formula, case, functional, remark, result
amorphous Al2O3 with 7.2 OH per nm², "reaction O-H* + MoCl5 → O-MoCl4* + HCl at a full inhibitor layer of benzotriazole (bound by benzotriazole + OH* → C6H4N3* + H2O; 3.6 per nm²), 1.11 nm² cell, gas at 10 Pa", transition-state theory on r2SCAN+rVV10, "not checked against measurements; a structure isn't fully relaxed; from a constrained structure, not a true saddle; one patch of a glass that a learned potential made; the final products' energy is unknown; the slab has a lower form; with estimated vibrations", "log10 of the net turnover frequency in s⁻¹ at 250 °C, neglecting competing reactions -34.8; log10 of the net turnover frequency in s⁻¹ at 400 °C, neglecting competing reactions -27.6; log10 of the net turnover frequency in s⁻¹ at 550 °C, neglecting competing reactions -23.0"
amorphous SiO2 film surface with an areal OH density of 4.1/nm², "reaction O-H* + SiH2(NEt2)2 → O-SiH2(NEt2)* + HNEt2 (SiH2(NEt2)2 = bis(diethylamino)silane), 1.45 nm² cell, gas at 10 Pa", transition-state theory on HSE06-D3(BJ)//r2SCAN+rVV10, r2SCAN+rVV10 missed its lab check on sticking probabilities; one patch of a glass that a learned potential made; the reference surface relaxed to a lower form; the slab has a lower form, "log10 of the net turnover frequency in s⁻¹ at 150 °C, neglecting competing reactions 4.1; log10 of the net turnover frequency in s⁻¹ at 250 °C, neglecting competing reactions 3.0; log10 of the net turnover frequency in s⁻¹ at 350 °C, neglecting competing reactions 1.9; log10 of the net turnover frequency in s⁻¹ at 450 °C, neglecting competing reactions 1.0"
amorphous TiO2 film surface with an areal OH density of 4.1/nm², "reaction EtOH → OEt* + H* (by O-H scission; EtOH = ethanol), 1.46 nm² cell, gas at 10 Pa", transition-state theory on rev-vdW-DF2//r2SCAN+rVV10, "this method missed its lab check on sticking probabilities; one patch of a glass that a learned potential made; the product can fall back, so it assumes a further step that takes 1 s; the saddle may be that of another motion; with estimated vibrations", "log10 of the net turnover frequency in s⁻¹ at 150 °C, neglecting competing reactions -5.7; log10 of the net turnover frequency in s⁻¹ at 250 °C, neglecting competing reactions -7.0; log10 of the net turnover frequency in s⁻¹ at 350 °C, neglecting competing reactions -7.9; log10 of the net turnover frequency in s⁻¹ at 450 °C, neglecting competing reactions -8.6"
clean (0001) surface of ruthenium, "reaction HfCp(OMe)3 → C8H13HfO3* + H* (by C-H scission; HfCp(OMe)3 = (cyclopentadienyl)trimethoxohafnium), 1.01 nm² cell, gas at 10 Pa", transition-state theory on rev-vdW-DF2//r2SCAN+rVV10, this method missed its lab check on sticking probabilities; assumes that the H is carried off; crowded by its periodic images, "log10 of the net turnover frequency in s⁻¹ at 150 °C, neglecting competing reactions 4.1; log10 of the net turnover frequency in s⁻¹ at 250 °C, neglecting competing reactions 4.1; log10 of the net turnover frequency in s⁻¹ at 350 °C, neglecting competing reactions 4.1; log10 of the net turnover frequency in s⁻¹ at 450 °C, neglecting competing reactions 4.0"
clean (110) surface of tungsten, "reaction [C5H7O2]* + Mo(C6H6)2 → [C5H7O2]Mo(C6H6)* + C6H6 at a full inhibitor layer of acetylacetone (enol) (bound by Hacac → C5H7O2* + ½ H2; 2.7 per nm²), 1.48 nm² cell, gas at 10 Pa", transition-state theory on optB88-vdW//r2SCAN+rVV10, "not checked against measurements; a spectator ligand has slipped on or left its metal; a structure isn't fully relaxed; from a constrained structure, not a true saddle; with estimated vibrations", "log10 of the net turnover frequency in s⁻¹ at 150 °C, neglecting competing reactions -15.8; log10 of the net turnover frequency in s⁻¹ at 250 °C, neglecting competing reactions -13.1; log10 of the net turnover frequency in s⁻¹ at 350 °C, neglecting competing reactions -11.2"
amorphous Si3N4 with 4.3 NH2 and 4.3 NH per nm², "reaction [C4H8O]* + Ru(PhEt)(Et-chd) → [C4H8O]Ru(PhEt)* + Et-chd (Ru(PhEt)(Et-chd) = (1-ethyl-1,4-cyclohexadiene)(ethylbenzene)ruthenium) at a full inhibitor layer of butanal (bound by butanal → C4H8O*; 0.9 per nm²), 1.16 nm² cell, gas at 10 Pa", transition-state theory on r2SCAN+rVV10, "not checked against measurements; a spectator ligand has slipped on or left its metal; from a constrained structure, not a true saddle; its edge-sharing tetrahedra may be unusually reactive; one patch of a glass that a learned potential made; the constraint may raise the top; the slab has a lower form; with estimated vibrations", "log10 of the net turnover frequency in s⁻¹ at 150 °C, neglecting competing reactions -32.8; log10 of the net turnover frequency in s⁻¹ at 250 °C, neglecting competing reactions -26.5; log10 of the net turnover frequency in s⁻¹ at 350 °C, neglecting competing reactions -22.2"
hydroxylated m-ZrO2(-111) surface (4.5 bridging OH/nm²), "reaction C6H6N* + H2 → aniline + H* at a full inhibitor layer of aniline (bound by aniline + OH* → C6H6N* + H2O; 2.3 per nm²), 1.33 nm² cell, gas at 10 Pa", transition-state theory on rev-vdW-DF2//r2SCAN+rVV10, r2SCAN+rVV10 missed its lab check on layers' densities and losses; with estimated vibrations, "log10 of the net turnover frequency in s⁻¹ at 150 °C, neglecting competing reactions -12.3; log10 of the net turnover frequency in s⁻¹ at 250 °C, neglecting competing reactions -8.5; log10 of the net turnover frequency in s⁻¹ at 350 °C, neglecting competing reactions -5.9; log10 of the net turnover frequency in s⁻¹ at 450 °C, neglecting competing reactions -4.2"
pristine (100) surface of TiN, "reaction RuO4 → RuO3* + O* at a full inhibitor layer of pyridine (bound by pyridine → C5H4N* + ½ H2; 4.5 per nm²), less one molecule per cell,, 1.78 nm² cell, gas at 10 Pa", transition-state theory on optB88-vdW//r2SCAN+rVV10, "not checked against measurements; its electronic state is in doubt; the product can fall back, so it assumes a further step that takes 1 s; with estimated vibrations", "log10 of the net turnover frequency in s⁻¹ at 150 °C, neglecting competing reactions -0.8; log10 of the net turnover frequency in s⁻¹ at 250 °C, neglecting competing reactions -0.5; log10 of the net turnover frequency in s⁻¹ at 350 °C, neglecting competing reactions -0.2"
amorphous Ta2O5 with 4.7 OH per nm², "reaction Mo(CO)6 → Mo(CO)5* + CO, 1.27 nm² cell, gas at 10 Pa", transition-state theory on optB88-vdW//r2SCAN+rVV10, r2SCAN+rVV10 missed its lab check on sticking probabilities; one patch of a glass that a learned potential made; the slab has a lower form, "log10 of the net turnover frequency in s⁻¹ at 150 °C, neglecting competing reactions -5.2; log10 of the net turnover frequency in s⁻¹ at 250 °C, neglecting competing reactions -4.3; log10 of the net turnover frequency in s⁻¹ at 350 °C, neglecting competing reactions -3.7; log10 of the net turnover frequency in s⁻¹ at 450 °C, neglecting competing reactions -3.2"
clean (111) surface of copper, "reaction [CH3S]* + Ru(EtCp)2 → EtCp* + [CH3S]Ru(EtCp) (Ru(EtCp)2 = bis(ethylcyclopentadienyl)ruthenium) at a full inhibitor layer of methanethiol (bound by MeSH → CH3S* + ½ H2; 6.1 per nm²), less one molecule per cell,, 1.48 nm² cell, gas at 10 Pa", transition-state theory on r2SCAN+rVV10, "not checked against measurements; a lower path may exist; from a constrained structure, not a true saddle; the products lie above the transition state; with estimated vibrations", "log10 of the net turnover frequency in s⁻¹ at 150 °C, neglecting competing reactions -28.8; log10 of the net turnover frequency in s⁻¹ at 250 °C, neglecting competing reactions -22.7; log10 of the net turnover frequency in s⁻¹ at 350 °C, neglecting competing reactions -18.6"
amorphous HfO2 with 6.7 OH per nm², "reaction O-H* + Hf(OtBu)4 → O-Hf(OtBu)3* + tBuOH (Hf(OtBu)4 = tetrakis(tert-butoxo)hafnium), 2.39 nm² cell, gas at 10 Pa", transition-state theory on optB88-vdW//r2SCAN+rVV10, r2SCAN+rVV10 missed its lab check on sticking probabilities; includes a surface proton's move; one patch of a glass that a learned potential made, "log10 of the net turnover frequency in s⁻¹ at 150 °C, neglecting competing reactions 4.1; log10 of the net turnover frequency in s⁻¹ at 250 °C, neglecting competing reactions 4.0; log10 of the net turnover frequency in s⁻¹ at 350 °C, neglecting competing reactions 4.0; log10 of the net turnover frequency in s⁻¹ at 450 °C, neglecting competing reactions 4.0"
p(2×2) asymmetric-dimer structure of clean Si(100), "reaction SiCl4 → SiCl3* + Cl*, 1.18 nm² cell, gas at 10 Pa", transition-state theory on HSE06-D3(BJ)//r2SCAN+rVV10, r2SCAN+rVV10 missed its lab check on sticking probabilities; a by-product's leaving isn't counted; a lower path may exist; the path was followed in a higher electronic state; with estimated vibrations, "log10 of the net turnover frequency in s⁻¹ at 150 °C, neglecting competing reactions 2.8; log10 of the net turnover frequency in s⁻¹ at 250 °C, neglecting competing reactions 2.5; log10 of the net turnover frequency in s⁻¹ at 350 °C, neglecting competing reactions 2.3; log10 of the net turnover frequency in s⁻¹ at 450 °C, neglecting competing reactions 2.1"
clean (110) surface of molybdenum, "reaction GaMe3 → GaMe2* + Me* (GaMe3 = trimethylgallium) at a full inhibitor layer of (dimethylamino)trimethylsilane (bound by SiMe3(NMe2) → SiC5H14N* + ½ H2; 2.0 per nm²), 1.54 nm² cell, gas at 10 Pa", transition-state theory on r2SCAN+rVV10, "not checked against measurements; from a constrained structure, not a true saddle; the inhibitors move aside, over an unknown barrier; the product can fall back, so it assumes a further step that takes 1 s; the top may be a constrained point on the way into the layer; with estimated vibrations", "log10 of the net turnover frequency in s⁻¹ at 150 °C, neglecting competing reactions 3.7; log10 of the net turnover frequency in s⁻¹ at 250 °C, neglecting competing reactions 3.0; log10 of the net turnover frequency in s⁻¹ at 350 °C, neglecting competing reactions 1.2"